LaZn2In [Pmma] | r²SCAN | volume per atom: 22.3 Å3/atom
In3GaSe2S2 [P3m1, #156], substitutional Zn on the In site (Zn_In) (site 4 of 6), 1 out of 18 | MACE-MPA-0+D3(BJ) (machine-learned potential) | substitution energy E_sub: 0.36 eV
Pt2SSe3, neutral Se monovacancy (V_Se) (site 1 of 6) in a sheet, cell size N_atoms = 36 | HSE | computed widest DOS gap near the Fermi level E_F: 0.928 eV | computed HOMO-LUMO energy gap ΔE_HL: 0.928 eV
CrS2 [Pa-3], Cl substituting for S, 6.25% Cl | GGA-PBEsol | DOS within ~0.4 eV of E_F: 0.353 states/eV per atom | near-E_F spin polarization: -50.73 % | total magnetic moment per cell: 16.91 μB | maximum spin magnetic moment on a single atom: 2.233 μB
BaHOBr [Pnma, #62], (010) face, film thickness 4.3 Å | PBEsol+D3 | computed minimum direct band gap: 4.397 eV
Zr2Al3 [P4/m, #83], (110) face, film thickness 4.7 Å | HSE12s | computed band-gap energy: 0.00 eV
In5AlP2As4 [P3m1, #156] | MACE-MPA-0 (machine-learned potential) | elastic stiffness constant C44: 22.69 GPa | isotropic Poisson ratio (VRH): 0.315 | hardness (Vickers, empirical estimate): 3.820 GPa
Y3Sn7 [Cmmm], (100) surface, 4.4 Å film | DFT-LDA (remark: doubtful: it includes the strain energy of another functional's geometry) | γ_surf: 0.98 J/m²
zinc-blende CdS [F-43m], Ir substituting for Cd, 1 in 16 | GGA-PBEsol | substitution energy E_sub: 3.51 eV
LaSc5Zn4 [P4/mmm] | MACE-MPA-0 (machine-learned potential) | modulus of rigidity (Hill average): 32.72 GPa | Young's modulus (Voigt–Reuss–Hill average): 79.59 GPa | elastic stiffness constant C11: 75.83 GPa | elastic stiffness constant C12: 35.55 GPa | elastic stiffness constant C13: 33.65 GPa | elastic stiffness constant C33: 64.84 GPa
Co2Ni3Pd3 [P2/m, #10] | EAM (force field) | modulus of rigidity (Hill average): 53.32 GPa | Young's modulus (Voigt–Reuss–Hill average): 144.0 GPa | Γ-point frequency of the computational cell's topmost phonon branch: 273.4 1/cm | enthalpy of mixing ΔH_mix from the R-3m end members CoNi3 and CoPd3: 42.54 meV/atom | isotropic Poisson ratio (VRH): 0.350 | longitudinal sound velocity v_l (polycrystalline): 4.798 km/s
Cd3Hg2Te5 [Imm2] | HSE | E_f: -0.47 eV per atom